First-principles data

Ag$_{3}$SbO$_{4}$ (P-43n), uniaxially strained by -1% along [110] by HSE06 (remark: doubtful) => calculated bandgap 0.70 eV
In$_{2}$TeS$_{4}$ (C2/m) by rev-vdW-DF2 (remark: without LO-TO splitting) => highest phonon wavenumber at q = 0 (without LO–TO splitting) 332 cm^-1
InGa$_{3}$Al$_{2}$N$_{6}$ (P3m1) by r2SCAN => a 3.209 Å, length of lattice vector c 15.75 Å, mass density 5.459 g/cm³, average nearest-neighbor distance ⟨d$_{NN}$⟩ 1.933 Å
L12 Pd$_{3}$Sn, +2.4% isotropic strain within the (001) plane by r2SCAN => mass density 11.13 g/cm³, average nearest-neighbor distance ⟨d$_{NN}$⟩ 2.825 Å, smallest first-neighbour distance of palladium 2.825 Å, maximum first-shell Pd–neighbour separation r$_{max}$ 2.897 Å, out-of-plane strain ε$_{⊥}$ for the (001) orientation -2.736 %
stannite BeCu$_{2}$SnSe$_{4}$ by PBEsol (remark: doubtful) => directionally averaged lattice thermal conductivity κ$_{L}$ at 300 K 7.644 W/(m K), κ$_{lat}$ ⊥ c at 300 K 8.110 W/(m K), directionally averaged lattice thermal conductivity at 300 K without isotope scattering 7.826 W/(m K)
C5P4 (R3c), at 0.5 GPa by r²SCAN+D3(BJ) => calculated direct gap E$_{g}$,dir 2.747 eV
LiAgGa2S4 (I-4) by AM05 => electron effective mass m* 0.23 m₀
Sr$_{2}$LaNi (P4mm) by PBEsol => frequency of the lowest Γ-point optical mode (negative values denote imaginary frequencies) 39.91 cm^-1, ρ$_{ph}$(300 K) in the ab plane 89.71 uOhm cm, c-axis electron-phonon resistivity at 300 K 97.46 uOhm cm, EPC constant λ 0.502, 300 K electron mean free path 2.707 nm